{"compound": "ordered CaTe0.5Se0.5", "space_group": "P4/mmm, No. 123", "method": "PBEsol", "energy per atom referenced to the P4/nmm atomic arrangement [meV/atom]": 1.922}